First-principles data

[r2SCAN] SnGaMgY (space group Pmmm): Vzz at the Ga nucleus = -9.15 ×10²¹ V/m², EFG asymmetry parameter η at the Ga site = 0.75, magnitude of the Ga quadrupole coupling constant = 37.9 MHz, highest Ga NQR frequency = 20.6 MHz, Vzz at the Sn nucleus = 15.3 ×10²¹ V/m², EFG asymmetry parameter η at the Sn site = 0.78
[r2SCAN] RaGdCuO5B (space group P4bm): electron density-of-states effective mass = 1.8 mₑ, effective density of states for electrons at T = 300 K = 6.2e+19 cm^-3, CB1–CB2 separation within the CBM spin channel = 3.02 eV, hole effective mass mh* = 0.56 mₑ, hole density-of-states effective mass = 2.1 mₑ, 300 K effective density of valence-band states NV = 7.9e+19 cm^-3
[r2SCAN] PtNi4La2Sb3 (space group P-4m2): ρλ product along the least favorable axis = 26.6 ×10⁻¹⁶ Ω m²
[r2SCAN] TiK2F6 (space group P6_3mc): bulk modulus B = 28 GPa
[r2SCAN] spinel Cr2CuSe4: λ_dip (reflectance) = 420 nm, R_min at the reflectivity dip = 32 %
[r2SCAN+U] Mn2LaSrO6 (space group I-42m): Vzz at the Sr nucleus = -2.81 ×10²¹ V/m², EFG asymmetry parameter η at the Sr site = 0.00, magnitude of the Sr quadrupole coupling constant = 20.7 MHz, highest Sr NQR frequency = 3.45 MHz, Vzz at the La nucleus = -7.48 ×10²¹ V/m², EFG asymmetry parameter η at the La site = 0.00
[r2SCAN] Mg3ZrPd4 (space group P4/mmm): 400–700 nm absorption cross section per volume of a sphere in water in the small-particle limit = 27 μm²/μm³, 700–1350 nm absorption cross section per volume of a sphere in water in the small-particle limit = 4.1 μm²/μm³
[r2SCAN] Pt3Pd2Ge2 (space group C2/m): imaginary part of the dielectric constant due to interband transitions at 3 eV = 12, imaginary part of the dielectric constant due to interband transitions at 5 eV = 7.9